Computed values

Formula  System  Method  Remark  Result
Ruddlesden-Popper Ca4Ti3O10  (001) film at 0% biaxial strain, space group P21/c  DD-PBE0 on r²SCAN+rVV10 geometries  not checked against measurements; the Ruddlesden-Popper cell can't hold tilts that may lower it  calculated band gap E_g 4.0 eV
zinc-blende-type GaN alloyed with Mg and Ta at cation fractions of 8.33% and 4.17%, respectively  σ = 0, single SQS configuration, Ga42Mg4Ta2N48  r²SCAN+rVV10  the same calculation in HSE06 missed its lab check  calculated band gap E_g (counting any defect levels) 1.7 eV
tetragonal (P42/nmc) ZrO2 with 12.5% Al on the cation sublattice and 3.12% compensating vacancies on the O sublattice, the dopants clustered on neighbouring sites  variable-cell relaxation to zero stress, Zr28Al4O62 supercell  HSE06 on r²SCAN+rVV10 geometries  not checked against measurements  calculated band gap E_g (counting any defect levels) 5.3 eV
Pbcn-phase HfO2 with Mg and Nb substituting 6.25% and 12.5% of the cations, respectively  σ = 0, single SQS configuration, Hf26Nb4Mg2O64  HSE06 on r²SCAN+rVV10 geometries  not checked against measurements  calculated band gap E_g (counting any defect levels) 4.8 eV
monoclinic (P21/c) HfO2 with Mg on 3.12% of the cation sites and Mo on 3.12% of the cation sites  stress-free, one quasi-random Hf30MgMoO64 cell  r²SCAN+rVV10  not checked against measurements  calculated band gap E_g (counting any defect levels) 1.9 eV
polar orthorhombic (Pca21) HfO2 with Be on 3.12% of the cation sites and compensating vacancies on 1.56% of the O sites  (111) film at -2% biaxial strain, one quasi-random Hf31BeO63 cell  HSE06 on r²SCAN+rVV10 geometries  not checked against measurements  calculated band gap E_g (counting any defect levels) 5.3 eV
ZrO2 (polar orthorhombic, No. 29) doped with Sc and V on 6.25% and 6.25% of the cation sites respectively  no applied stress, one quasirandom Zr28Sc2V2O64 supercell, single-domain homogeneous reversal by way of the T phase (P4_2/nmc)  HSE06 on r²SCAN+rVV10 geometries  -  calculated band gap E_g (at the transition state) 3.6 eV